Computed values

AgIn5Se8 [P-42m, tetragonal]
functional: r2SCAN+rVV10
formation energy: -0.62 eV per atom

(001)-oriented Ac5Ir2O12 surface [C2/m, monoclinic]
functional: r2SCAN
ionization energy: 5.10 eV

Ag2CdSnTe4 [I-42m, tetragonal]
functional: HSE06
formation energy: -0.32 eV per atom

IrNiO4 [Cmmm, orthorhombic]
functional: r2SCAN
density: 8.59 g/cm³
energy above competing phases: 3 meV/atom
cohesive energy: 4.82 eV/atom
states at Fermi level: 0.26 per eV per atom

GeHoMg [P-62m, hexagonal]
functional: r2SCAN
shear modulus: 51 GPa
Young's modulus: 125 GPa

(0001)-oriented STa surface [P6_3/mmc, hexagonal]
functional: r2SCAN+rVV10
surface energy: 1.09 J/m²

(0001)-oriented H-phase AlCTi2 surface
functional: r2SCAN
remark: on the Al side of (0001), with the saddle 0.07 eV below the gas
barrier to splitting gaseous H2O in r2SCAN: 0.00 eV

(211)-oriented Cr5W3 surface [Amm2, orthorhombic]
functional: r2SCAN
surface energy: 3.22 J/m²

Mg2HgSe3 [Cc]
functional: r2SCAN+rVV10
formation energy: -1.03 eV per atom

IrMo3Ta4 [Im-3m, cubic]
functional: r2SCAN
shear modulus: 112 GPa
Young's modulus: 294 GPa

UCl4F [I4/m], (130) surface
functional: r2SCAN+rVV10
surface energy: 0.11 J/m²

Ir2MgP2 [P3_221, trigonal]
functional: r2SCAN
formation energy: -0.58 eV per atom

(100)-oriented AgHg7In32Se24 surface [P1, triclinic]
functional: r2SCAN+rVV10
surface energy: 0.43 J/m²

Co4Fe5Ge [R-3m, rhombohedral]
functional: r2SCAN
mean surface energy of the equilibrium shape: 2.48 J/m²
flatness of the equilibrium shape: 1.08
elongation of the equilibrium shape: 1
sphericity of the equilibrium shape: 0.96
formation energy of a 5 nm particle: 0.040 eV per atom

Ti2SiAs3 [P-4m2], (111) surface
functional: r2SCAN
work function: 4.57 eV

AsBiSe3 [R3m, rhombohedral]
functional: r2SCAN+D4
formation energy: -0.23 eV per atom

BaCu4P2 [R-3m, rhombohedral]
functional: r2SCAN
formation energy: -0.44 eV per atom

Ba15O48PbTi4Zr12 [R3m, rhombohedral]
functional: r2SCANh
volume: 14.3 Å³ per atom

(121)-oriented orthorhombic perovskite NaO3Pa surface
functional: r2SCAN+rVV10
surface energy: 1.23 J/m²

(111)-oriented Ca2Pd6Sb surface [Fm-3m, cubic]
functional: r2SCAN
surface energy: 1.05 J/m²

wulfenite (MoO4Pb)
functional: a search for surface states (r2SCAN)
remark: may differ on a face or cut of like energy
calculated reach of empty surface states into the gap: 0.07 eV
calculated reach of filled surface states into the gap: 0.06 eV
calculated part of the gap that surface states fill: 0.13 eV

CuLa2Si2 [C2/m, monoclinic]
functional: r2SCAN
remark: the magnetic order is undecided
largest atomic moment: 0.14 μB
magnetisation: 0.07 T
size of the spin polarisation at Fermi level: 1 %
lead of parallel spins over the best other order: 2 meV per magnetic atom

CdSnGeAsP [P1]
functional: r2SCAN
formation energy: -0.05 eV per atom

ordered Hg0.75Cd0.25Te [I-42m, tetragonal]
functional: the study of doping limits (r2SCAN+rVV10, against HSE06's band edges)
n-type doping limit below the conduction-band bottom: -0.53 eV
p-type doping limit above the valence-band top: -0.30 eV